Simulation summary

compound & case & functional & remark & excess energy per surface area (mean of both faces, relative to the crystal and free HF and H2O at 0 K) [J/m²] & energy relative to the bulk monoclinic (P21/c) phase and free HF and H2O at 0 K [meV per cation] & energy change from the bare film (per O replaced by 2 F, taking up HF and giving off H2O, negative if favorable) [eV] & magnitude of the difference between its faces' vacuum levels [eV] \\
\hline
t-ZrO2 (001) slab in vacuum (P42/nmc, 4 cation layers) & indexed on a 3.6 × 3.6 × 5.2 Å cell, with 2 × (O replaced by 2 F) on each face per 26 Å² cell & HSE06 on r²SCAN+rVV10 geometries & not checked against measurements; the film left that phase as it relaxed, and what it became depends on the search & -1.325 & -439.1 & -2.084 & 0.00 \\